Simulation summary

Task: estimate the HSE06 on r²SCAN+rVV10 geometries result for NaCl-type GaN with 12.5% Zn and 4.17% Mo substitution on the cation sublattice (stress-free, Ga40Zn6Mo2N48 SQS supercell, one configuration) (remark: this method missed its lab check).
Answer: computed E_gap (counting any defect levels) 1.86 eV

Task: estimate the r²SCAN+rVV10 result for P42/nmc-phase ZrO2 whose cation sites are 3.12% Ca and whose O sites are 1.56% vacant, the vacancies compensating the dopant (film constrained in plane to the (111) net of the polar phase, biaxially strained by +2%, own lowest-energy orientation, alloy modeled by one Zr31CaO63 SQS) (remark: not checked against measurements; the tetragonal cell is distorted, and is tetragonal only on average).
Answer: computed E_gap (counting any defect levels) 4.31 eV